First-principles data

- gas-phase dissociative electron attachment e⁻ + Si2Me6 → SiMe2(SiMe3)⁻ + CH3: ωB97M-V//ωB97X-D3(BJ) (remark: not checked against measurements) thermochemical threshold at 0 K 2.62 eV
- dissociative (e,2e) ionization of gas-phase Mg(CF3)Cl to CF3⁺ and neutral MgCl: r²SCAN-D4//ωB97X-D3(BJ) (remark: not checked against measurements) thermochemical threshold at 0 K 11.60 eV
- F⁻ formation from CF3CF=CHF by gas-phase DEA with CHFCFCF2 as the neutral co-product, parent molecule: (Z)-1,2,3,3,3-pentafluoropropene: r²SCAN-D4//ωB97X-D3(BJ) (remark: not checked against measurements) thermochemical threshold at 0 K 1.52 eV
- the gas-phase dissociative electron attachment e⁻ + ZnCl(O2CH) → ZnCl + O2CH⁻: CCSD(T)//ωB97X-D3(BJ) (remark: not checked against measurements) thermochemical threshold at 0 K 1.17 eV
- gas-phase dissociative ionization e⁻ + Cu(acac)(CNMe) → Cu(CNMe)⁺ + acac + 2 e⁻, CNMe: methyl isocyanide, acac: acetylacetonato: r²SCAN-D4//ωB97X-D3(BJ) (remark: not checked against measurements) thermochemical threshold at 0 K 10.36 eV
- gas-phase dissociative electron attachment e⁻ + MgCl(NHMe) → Mg(NHMe)⁻ + Cl: ωB97M-V//ωB97X-D3(BJ) (remark: not checked against measurements) thermochemical threshold at 0 K 3.81 eV
- gas-phase EI fragmentation WO2H2 + e⁻ → [W(O)H2]⁺ + O + 2e⁻: ωB97M-V//ωB97X-D3(BJ) (remark: not checked against measurements) thermochemical threshold at 0 K 15.74 eV
- gas-phase dissociative ionization e⁻ + LaCp3 → LaCp2 + Cp⁺ + 2 e⁻: PBE0-D3(BJ)//ωB97X-D3(BJ) (remark: not checked against measurements) thermochemical threshold at 0 K 12.33 eV
- gas-phase ion-pair formation e⁻ + Mo(NtBu)2(NH2)2 → Mo(NtBu)2(NH2)⁺ + NH2⁻ + e⁻: r²SCAN-D4//ωB97X-D3(BJ) (remark: not checked against measurements) thermochemical threshold at 0 K 9.49 eV
- electron-impact ion-pair formation from gas-phase Sb(SiH3) giving SiH3⁺ + Sb⁻: r²SCAN-D4//ωB97X-D3(BJ) (remark: not checked against measurements) thermochemical threshold at 0 K 9.42 eV
- gas-phase dissociative ionization e⁻ + MeCH=NH → CH3CHN + H⁺ + 2 e⁻, parent molecule: ethanimine: PBE0-D3(BJ)//ωB97X-D3(BJ) thermochemical threshold at 0 K 17.30 eV
- dissociative electron attachment to gas-phase ClCO yielding O⁻ and CCl: CCSD(T)//ωB97X-D3(BJ) (remark: not checked against measurements) thermochemical threshold at 0 K 5.75 eV
- GaCl2 + rearranged NC4H8⁺ + 2e⁻ channel in the electron ionization of gas-phase GaCl2(NC4H8), ligand: pyrrolidino: PBE0-D3(BJ)//ωB97X-D3(BJ) (remark: not checked against measurements) thermochemical threshold at 0 K 8.23 eV
- the gas-phase dissociative ionization e⁻ + TeCl3 → TeCl2⁺ + Cl + 2 e⁻: ωB97M-V//ωB97X-D3(BJ) (remark: not checked against measurements) thermochemical threshold at 0 K 10.35 eV
- gas-phase dissociative ionization e⁻ + Cu(acac)(SMe2) → Cu(SMe2)⁺ + acac + 2 e⁻, acac: acetylacetonato: PBE0-D3(BJ)//ωB97X-D3(BJ) (remark: not checked against measurements) thermochemical threshold at 0 K 9.71 eV
- gas-phase dissociative electron attachment e⁻ + Se(NH2)(OiPr) → Se(OiPr) + NH2⁻: PBE0-D3(BJ)//ωB97X-D3(BJ) (remark: not checked against measurements) thermochemical threshold at 0 K 1.98 eV
- gas-phase dissociative attachment (e + NbCl5(CO) → CO + NbCl5⁻): PBE0-D3(BJ)//ωB97X-D3(BJ) (remark: not checked against measurements) thermochemical threshold at 0 K -2.77 eV
- electron-induced heterolytic cleavage SF3 → SF2⁺ + F⁻ in the gas phase: r²SCAN-D4//ωB97X-D3(BJ) (remark: not checked against measurements) thermochemical threshold at 0 K 9.36 eV
- gas-phase dissociative electron attachment e⁻ + SiH(OMe)3 → SiH(OMe)2⁻ + OCH3: PBE0-D3(BJ)//ωB97X-D3(BJ) (remark: not checked against measurements) thermochemical threshold at 0 K 3.72 eV
- gas-phase dissociative ionization e⁻ + PH(iPr) → PH⁺ + iPr + 2 e⁻: B2GP-PLYP-D3(BJ)//ωB97X-D3(BJ) (remark: not checked against measurements) thermochemical threshold at 0 K 12.66 eV
- the gas-phase dissociative ionization e⁻ + Co(MeCp) → Co + MeCp⁺ + 2 e⁻: CCSD(T)//ωB97X-D3(BJ) (remark: not checked against measurements; a ground state's spin is unsure) thermochemical threshold at 0 K 11.41 eV
- gas-phase dissociative electron attachment e⁻ + HfCl3(SMe) → HfCl2(SMe)⁻ + Cl: B2GP-PLYP-D3(BJ)//ωB97X-D3(BJ) (remark: not checked against measurements; a ground state's spin is unsure) thermochemical threshold at 0 K 4.26 eV
- electron-induced heterolytic cleavage NCl2Br → NClBr⁺ + Cl⁻ in the gas phase: B2GP-PLYP-D3(BJ)//ωB97X-D3(BJ) (remark: not checked against measurements) thermochemical threshold at 0 K 7.69 eV
- gas-phase ion-pair formation e⁻ + RuEt(CO) → Ru(CO)⁻ + C2H5⁺ + e⁻: B2GP-PLYP-D3(BJ)//ωB97X-D3(BJ) (remark: not checked against measurements; spin-contaminated) thermochemical threshold at 0 K 9.53 eV
- gas-phase dissociative electron attachment e⁻ + SiH(vinyl) → Si(vinyl)⁻ + H: r²SCAN-D4//ωB97X-D3(BJ) (remark: not checked against measurements) thermochemical threshold at 0 K 1.74 eV
- gas-phase ion-pair process e⁻ + Te(SH)2 → Te(SH)⁺ + SH⁻ + e⁻: ωB97M-V//ωB97X-D3(BJ) (remark: not checked against measurements; a ground state's spin is unsure) thermochemical threshold at 0 K 8.43 eV
- gas-phase EI fragmentation FeF(CO)3 + e⁻ → [Fe(CO)3]⁺ + F + 2e⁻: PBE0-D3(BJ)//ωB97X-D3(BJ) (remark: not checked against measurements; a ground state's spin is unsure) thermochemical threshold at 0 K 11.39 eV
- gas-phase dissociative ionization e⁻ + GeH2Me2 → GeHMe2⁺ + H + 2 e⁻: ωB97M-V//ωB97X-D3(BJ) (remark: not checked against measurements) thermochemical threshold at 0 K 10.28 eV
- gas-phase electron-impact dissociative ionization POI + e⁻ → I⁺ + PO + 2e⁻: B2GP-PLYP-D3(BJ)//ωB97X-D3(BJ) (remark: not checked against measurements) thermochemical threshold at 0 K 12.55 eV
- reaction AlH3(PH3)(g) + e⁻ → AlH3⁺(g) + PH3(g) + 2e⁻: CCSD(T)//ωB97X-D3(BJ) (remark: not checked against measurements) thermochemical threshold at 0 K 11.01 eV
- the gas-phase dissociative ionization e⁻ + AlF3(C2H4) → AlF2(C2H4) + F⁺ + 2 e⁻: r²SCAN-D4//ωB97X-D3(BJ) (remark: not checked against measurements) thermochemical threshold at 0 K 23.58 eV
- electron-induced heterolytic cleavage AsCl3 → AsCl2⁺ + Cl⁻ in the gas phase: PBE0-D3(BJ)//ωB97X-D3(BJ) (remark: not checked against measurements) thermochemical threshold at 0 K 8.30 eV